An O atom (bonded to 3 In and 1 Ga; 2.91 Å from the defect) at interstitial H (charge -1; as a hydroxyl; nearest metals Ga at 2.4 Å, Ga at 2.7 Å, In at 2.7 Å, Ga at 2.8 Å and Ga at 3.1 Å) in amorphous indium gallium zinc oxide with an atomic ratio of In:Ga:Zn = 2:1:1 was studied in r2SCAN (remark: such values missed their lab check; a learned potential made the glass; the structure isn't a minimum in HSE06; it may ionize in a larger cell; metals trap two of the electrons, and in HSE06 such forms are almost never as stable as charge +1), where its quadrupole coupling C_Q of ¹⁷O equals 2.52 MHz and its field-gradient asymmetry η equals 0.88. An O atom (bonded to 2 In and 1 Ga; 3.24 Å from the defect) at an O vacancy (charge +2; the missing O was bonded to 2 In and 1 Ga; nearest metals In at 2.3 Å, Ga at 2.9 Å, In at 3.0 Å, Ga at 3.7 Å and Ga at 3.8 Å) in amorphous InGaZnO4 was studied in HSE06 on r²SCAN geometries (remark: such values missed their lab check; a learned potential made the glass), where its quadrupole coupling C_Q of ¹⁷O equals 4.58 MHz. An O atom (bonded to 1 In, 1 Ga and 2 Zn; 3.42 Å from the defect) at an O vacancy (charge +2; the missing O was bonded to 2 In and 2 Ga; nearest metals Ga at 2.3 Å, In at 2.3 Å, Ga at 2.6 Å, In at 2.6 Å and In at 3.4 Å) in amorphous indium gallium zinc oxide with an atomic ratio of In:Ga:Zn = 4:2:3 was studied in LAK on r²SCAN geometries (remark: such values missed their lab check; a learned potential made the glass; the sign means little, as η is near 1), where its quadrupole coupling C_Q of ¹⁷O equals -2.03 MHz. Within r2SCAN, an O atom (bonded to 2 Ga and 1 Zn; 3.95 Å from the defect) at an O vacancy (charge +2; the missing O was bonded to 2 Ga and 1 Zn; nearest metals Zn at 2.6 Å, Ga at 2.9 Å, Ga at 3.0 Å, Ga at 3.1 Å and Ga at 3.2 Å) in amorphous Ga-Zn oxide (Ga:Zn = 2:1) (remark: such values missed their lab check; a learned potential made the glass) is found to have a quadrupole coupling C_Q of ¹⁷O of 5.03 MHz and a field-gradient asymmetry η of 0.62. Within r2SCAN, an O atom (bonded to 1 In, 1 Ga and 1 Zn; 2.86 Å from the defect) at an O vacancy holding one H (charge +1; as H on metal; the missing O was bonded to 2 Ga and 1 Zn; nearest metals Ga at 1.7 Å, Ga at 1.9 Å, Zn at 2.0 Å, In at 3.2 Å and Zn at 3.4 Å) in amorphous indium gallium zinc oxide with an atomic ratio of In:Ga:Zn = 1:1:2 (remark: such values missed their lab check; a learned potential made the glass) is found to have a quadrupole coupling C_Q of ¹⁷O of 5.45 MHz and a field-gradient asymmetry η of 0.18. An O atom (bonded to 3 In and 1 Zn; 2.55 Å from the defect) at interstitial H (charge -1; as H on metal; nearest metals Zn at 1.7 Å, In at 1.8 Å, Zn at 2.5 Å, In at 2.8 Å and Zn at 3.3 Å) in amorphous In-Zn oxide (In:Zn = 1:1) was studied in HSE06 on r²SCAN geometries (remark: such values missed their lab check; a learned potential made the glass; usually not the lowest form at this charge), where its quadrupole coupling C_Q of ¹⁷O equals 1.62 MHz. An O atom (bonded to 2 In and 1 Zn; 2.98 Å from the defect) at an O vacancy (charge +2; the missing O was bonded to 2 Ga and 1 Zn; nearest metals Ga at 2.3 Å, Zn at 2.7 Å, Ga at 3.2 Å, Ga at 3.4 Å and Zn at 3.5 Å) in amorphous indium gallium zinc oxide with an atomic ratio of In:Ga:Zn = 1:3:2 was studied in r2SCAN (remark: such values missed their lab check; a learned potential made the glass), where its quadrupole coupling C_Q of ¹⁷O equals 4.44 MHz and its field-gradient asymmetry η equals 0.15. An O atom (bonded to 3 Ga at 1.86 to 2.02 Å) in amorphous indium gallium zinc oxide with an atomic ratio of In:Ga:Zn = 1:4:1 (sample 1, generated by quenching, no defect introduced) was studied in r2SCAN (remark: such values missed their lab check; a learned potential made the glass), where its quadrupole coupling C_Q of ¹⁷O equals 4.75 MHz and its field-gradient asymmetry η equals 0.37.